diamond (C), substitutional nickel (NiC), charge -1, spin 3/2, about Td symmetry, nucleus: C with 3 C at 1.50 Å and 1 Ni at 1.77 Å, 1.77 Å from the atom with the most spin, mean of 4 alike by r2SCAN on HSE06 geometries (remark: in a test radical the isotropic part was over 25% off the all-electron value) → isotropic HFCC for ¹³C 16.9 MHz, dipolar part of the ¹³C hyperfine interaction, (A∥ − A_iso)/2 11.2 MHz
4H-SiC, pair made of vanadium at the silicon position and hydrogen in an interstitial position, 4H polytype, charge -1, spin 1/2, on the hexagonal site of Si, about Cs symmetry, nucleus: C with 3 Si at 1.85 Å and 1 V at 2.07 Å, 2.07 Å from the atom with the most spin by r2SCAN on HSE06 geometries (remark: in a test radical the isotropic part was over 25% off the all-electron value) → isotropic HFCC for ¹³C -10.3 MHz, dipolar part of the ¹³C hyperfine interaction, (A∥ − A_iso)/2 -1.47 MHz